[PET-MAD-S 1.6 (machine-learned potential)] Zn4BeMgS6 (Cm, no. 8): minimum optical phonon frequency ω_min at the Γ point (imaginary modes negative) = 78.42 cm⁻¹
[PET-OMat-S (machine-learned potential)] Al5ZnHf6 (Cmmm, no. 65): minimum optical phonon frequency ω_min at the Γ point (imaginary modes negative) = 63.82 cm⁻¹